Simulation summary

Y3Au2Ga (space group P4/mmm), (110) surface, 10.0 Å film by HISS (remark: doubtful: it includes the strain energy of another functional's geometry) -> E_surf 1.10 J/m²
Sn3P4 (space group R-3m), (11-20) surface, 8.2 Å film by PET-MAD-S 1.6 (machine-learned potential) -> E_surf 0.49 J/m²
tetragonal Si₂C(1 1 0) (space group I4₁/amd), slab thickness = 5.7 Å by GGA-PBEsol (remark: doubtful: the reference from which the result counts may be unsound) -> E_surf 2.18 J/m²
monoclinic CaMnF₆(1 0 0) (space group C2/m), slab thickness = 7.8 Å by GGA-PBEsol -> E_surf 0.26 J/m²
orthorhombic Rh₂B(0 0 1) (space group Pnnm), slab thickness = 4.7 Å by PET-MAD-S 1.6 (machine-learned potential) -> E_surf 2.66 J/m²
tetragonal CoPt₃(1 0 0) (space group I4/mmm), slab thickness = 3.8 Å by r²SCAN -> E_surf 2.08 J/m²
tetragonal Cs₂GeCl₅Br(1 0 0) (space group I4mm), slab thickness = 3.7 Å by MACE-MPA-0 (machine-learned potential) -> E_surf 0.11 J/m²
orthorhombic VMo₁₁(0 0 1) (space group Immm), slab thickness = 19.8 Å by r2SCAN+D3(BJ) -> E_surf 3.53 J/m²
rhombohedral ScPt₃Ga₃(0001) (space group R3̄), slab thickness = 11.7 Å by GGA-PBEsol -> E_surf 1.40 J/m²
rhombohedral Ca₄RhAg₃(101̄0) (space group R3̄m), slab thickness = 7.3 Å by r²SCAN -> E_surf 0.77 J/m²
ZnBr2 (space group I-42d), (110) surface, 6.1 Å film by HSE -> E_surf 0.18 J/m²
orthorhombic Pb₄SnSe₂Te₃(0 1 0) (space group Imm2), slab thickness = 6.3 Å by HSE -> E_surf 0.09 J/m²
CaNiGa2 (space group Cmcm), (001) surface, 17.2 Å film by HSE (remark: doubtful: it includes the strain energy of another functional's geometry) -> E_surf 1.25 J/m²
trigonal Y₃Sb₂Te(112̄0) (space group P3̄m1), slab thickness = 8.6 Å by r²SCAN -> E_surf 1.03 J/m²
Sc2S3 (space group C2/c), (010) surface, 16.3 Å film by HSE -> E_surf 0.46 J/m²
tetragonal RhAuIn₄(1 0 1) (space group P4/mmm), slab thickness = 7.4 Å by r²SCAN -> E_surf 0.80 J/m²
tetragonal Pd₄NiIn₅(1 1 0) (space group P4/mmm), slab thickness = 9.1 Å by PET-OMat-S (machine-learned potential) -> E_surf 0.75 J/m²
CoCu2 (space group I4/mmm), (001) surface, 16.5 Å film by r²SCAN (remark: doubtful: it includes the strain energy of another functional's geometry) -> E_surf 1.75 J/m²
epsilon1-Cu₃Ge(1 0 0), slab thickness = 10.4 Å by GGA-PBEsol -> E_surf 1.16 J/m²
tetragonal WMn₂Ga(1 1 0) (space group P4/mmm), slab thickness = 4.2 Å by PET-OMat-S (machine-learned potential) -> E_surf 1.97 J/m²
tetragonal Rb₂TeCl₂Br₄(1 0 1) (space group I4/m), slab thickness = 18.3 Å by HSEsol+SOC (remark: doubtful: it includes the strain energy of another functional's geometry) -> E_surf 0.04 J/m²
tetragonal BaPt₂As₂(1 0 0) (space group I4/mmm), slab thickness = 6.7 Å by HSEsol (remark: doubtful: it includes the strain energy of another functional's geometry) -> E_surf 1.00 J/m²
tetragonal Ti₃Zn₂Ga(1 1 0) (space group P4/mmm), slab thickness = 4.0 Å by HSE (remark: doubtful: it includes the strain energy of another functional's geometry) -> E_surf 1.76 J/m²
tetragonal WRhPt(1 1 0) (space group I4mm), slab thickness = 3.9 Å by LDA (remark: doubtful: it includes the strain energy of another functional's geometry) -> E_surf 3.24 J/m²
tetragonal CoPtNi₂(1 0 0) (space group I4̄m2), slab thickness = 5.4 Å by HSE (remark: doubtful: it includes the strain energy of another functional's geometry) -> E_surf 1.72 J/m²
tetragonal LaZrAs(0 0 1) (space group P4/nmm), slab thickness = 8.2 Å by PET-MAD-S 1.6 (machine-learned potential) -> E_surf 0.69 J/m²
Y2Ag2Sn (space group P4/mbm), (100) surface, 3.8 Å film by HSE (remark: doubtful: it includes the strain energy of another functional's geometry) -> E_surf 0.98 J/m²
tetragonal Zr₂Ni₂GeSb(1 1 0) (space group I4̄2d), slab thickness = 8.4 Å by SevenNet-l3i5 (machine-learned potential) -> E_surf 1.31 J/m²
cubic HfMnIrRh(1 1 0) (space group F4̄3m), slab thickness = 6.6 Å by LDA (remark: doubtful: it includes the strain energy of another functional's geometry) -> E_surf 2.54 J/m²
orthorhombic HfTi₂Se(0 1 0) (space group Cmcm), slab thickness = 14.6 Å by HISS (remark: doubtful: it includes the strain energy of another functional's geometry) -> E_surf 2.27 J/m²
tetragonal AgCuTl₂Cl₆(1 0 0) (space group I4/mmm), slab thickness = 13.7 Å by SevenNet-0 (machine-learned potential) -> E_surf 0.10 J/m²
hexagonal SrMgAl₄(101̄0) (space group P6/mmm), slab thickness = 4.0 Å by PET-OMat-S (machine-learned potential) -> E_surf 0.88 J/m²